Rb<sub>2</sub>SeCl<sub>4</sub>IBr (#107), +2.4% isotropic strain within the (110) plane
functional: PBEsol+D3(BJ)
volume: 29 Å^3/atom

ordered SrAgP<sub>0.5</sub>As<sub>0.5</sub> (#187)
functional: PET-OMat-S (machine-learned potential)
volume: 25 Å^3/atom

Na<sub>2</sub>ZnSnS<sub>4</sub> (#121)
functional: PBEsol+D3(BJ)
remark: without LO-TO splitting
ω<sub>max</sub>(Γ): 351 cm^-1

ordered Hg<sub>0.4</sub>Zn<sub>0.6</sub>S<sub>0.2</sub>Se<sub>0.8</sub> (#160), +1.2% isotropic strain within the (11-20) plane
functional: PET-OMAD-S (machine-learned potential)
strain energy per atom: 2.180 meV/atom
half-trace of the in-plane stress tensor (compression negative): 1.198 GPa

K<sub>2</sub>ZnO<sub>2</sub> (#139)
functional: HSE06
enthalpy of formation: -1.3 eV atom⁻¹

Al<sub>2</sub>GaPO<sub>7</sub> (#8)
functional: LDA
enthalpy of mixing ΔH<sub>mix</sub> from the R3m end members Al<sub>3</sub>PO<sub>7</sub> and Ga<sub>3</sub>PO<sub>7</sub>: 2.348 meV/atom

CaMg3Te4 (Pm-3m)
functional: PBEsol
G<sub>VRH</sub>: 29.47 GPa
Young's modulus (Voigt–Reuss–Hill average): 73.08 GPa
maximum zone-centre vibrational frequency of the computational cell: 219.9 cm^-1
enthalpy of mixing ΔH<sub>mix</sub> from the Fm-3m end members CaTe and MgTe: 38.44 meV/atom
Poisson's ratio (Hill): 0.240
aggregate compressional wave velocity V<sub>P</sub>: 4.266 km/s

Ga<sub>5</sub>Al<sub>2</sub>PAs<sub>6</sub> (#160)
functional: r2SCAN
conduction-band effective mass: 0.09 m₀

PdIrGe<sub>2</sub> (#26)
functional: r2SCAN
volume: 16 Å^3/atom

SnPt3S6Se2 (P3m1)
functional: r2SCAN+D3(BJ)
enthalpy of formation: -0.5 eV atom⁻¹

YN<sub>2</sub> (#15)
functional: PBEsol
intrinsic resistivity at 300 K: 31 μΩ cm

Y4FeRuNi2 intermetallic (I4/mmm, no. 139), -0.75% biaxial strain in the (110) plane
functional: PET-OMat-S (machine-learned potential)
remark: without LO-TO splitting
ω<sub>max</sub>(Γ): 202 cm^-1

Ti2RuZn (P4/mmm), +2% uniaxial strain along [001], other dimensions held
functional: MS1
calculated E<sub>g</sub>: 0.0 eV

YSc<sub>3</sub>C<sub>2</sub>Te<sub>2</sub> (#156)
functional: SevenNet-0 (machine-learned potential)
lowest optical-branch frequency at the BZ center (negative for an imaginary mode): 71.65 cm^-1

TaWMoC<sub>3</sub> (#146)
functional: PET-OMAD-S (machine-learned potential)
C<sub>44</sub>: 197.8 GPa
Poisson's ratio (Hill): 0.237
aggregate compressional wave velocity V<sub>P</sub>: 6.772 km/s
v<sub>t</sub> (polycrystal): 3.975 km/s
elastic-constant Debye temperature T<sub>D</sub>: 597.8 K

Al<sub>2</sub>Te<sub>5</sub> (#9), lattice parameters set to In<sub>2</sub>Te<sub>5</sub> values
functional: HSE06+D3(BJ)
calculated smallest direct gap: 1.488 eV

VB (Pnma)
functional: PBEsol+SOC
electronic DOS in a window of about ±0.2 eV centered on the Fermi energy: 0.271 states/eV per atom

ordered Sc<sub>0.5</sub>Al<sub>0.5</sub>N (#123), +1.6% isotropic strain within the (001) plane
functional: PET-MAD-S 1.6 (machine-learned potential)
volume: 10 Å^3/atom

Ni<sub>2</sub>AuIn (#123)
functional: HSE06
lowest optical-branch frequency at the BZ center (negative for an imaginary mode): 100.1 cm^-1

ordered Hf<sub>0.75</sub>Zr<sub>0.25</sub>Se<sub>1.25</sub>Te<sub>0.75</sub> (#156)
functional: MN15-L
electronic DOS in a window of about ±0.4 eV centered on the Fermi energy: 0.207 states/eV per atom

Y<sub>6</sub>C<sub>2</sub>NO<sub>3</sub> (#12), under 2 GPa pressure
functional: r2SCAN-L
electronic DOS in a window of about ±0.4 eV centered on the Fermi energy: 0.138 states/eV per atom

AgBC4N4 (P-43m)
functional: OFR2
calculated E<sub>g</sub>: 4.2 eV

LaInGa (#156)
functional: PBEsol
electronic DOS in a window of about ±0.2 eV centered on the Fermi energy: 0.537 states/eV per atom
Fermi-surface average of v<sub>F</sub>: 4.398 10⁵ m/s
G<sub>VRH</sub>: 39.65 GPa
Young's modulus (Voigt–Reuss–Hill average): 97.65 GPa
C<sub>11</sub>: 137.4 GPa
C<sub>12</sub>: 32.36 GPa

ZnCd<sub>5</sub>S<sub>2</sub>Te<sub>4</sub> (#156)
functional: r2SCAN
calculated smallest direct gap: 0.651 eV

Hf3Mo2Pd (P4/mmm), on the lattice of Nb3Mo2Pd
functional: r2SCAN
basal-plane ρ<sub>e</sub>-ph at 300 K: 20.00 μΩ cm
c-axis electron-phonon resistivity at 300 K: 32.02 μΩ cm
electron-phonon coupling constant λ: 0.596
electron MFP at 300 K: 4.575 nm

V<sub>3</sub>Mo<sub>3</sub>Ge<sub>2</sub>Si (#189)
functional: SevenNet-0 (machine-learned potential)
enthalpy of formation: -0.3 eV atom⁻¹

NiAuSn<sub>4</sub> (#123)
functional: SevenNet-l3i5 (machine-learned potential)
lowest optical-branch frequency at the BZ center (negative for an imaginary mode): 24.11 cm^-1

Sr<sub>6</sub>Te<sub>4</sub>SSe (#12)
functional: r2SCAN+D3(BJ)-ATM
calculated E<sub>g</sub>: 2.1 eV

AgBS<sub>2</sub> (#122)
functional: PBEsol
⟨ε<sub>∞</sub>⟩: 8.086
isotropically averaged refractive index n(λ → ∞): 2.844

Ru<sub>3</sub>Ga (#225), lattice parameters set to Fe<sub>3</sub>Ga values
functional: HSE12s
electronic DOS in a window of about ±0.2 eV centered on the Fermi energy: 0.993 states/eV per atom
Fermi-surface average of v<sub>F</sub>: 2.169 10⁵ m/s

SrCaIr4Ge4 (Cmmm)
functional: MACE-MPA-0 (machine-learned potential)
enthalpy of formation: -0.7 eV atom⁻¹

ordered PdIn<sub>0.5</sub>Al<sub>0.5</sub> (#225)
functional: r2SCAN
electronic DOS in a window of about ±0.2 eV centered on the Fermi energy: 0.302 states/eV per atom
Fermi-surface average of v<sub>F</sub>: 11.35 10⁵ m/s
ħω_p (directional average): 8.231 eV
directionally averaged resistivity–mean free path product: 8.579 10⁻¹⁶ Ω m²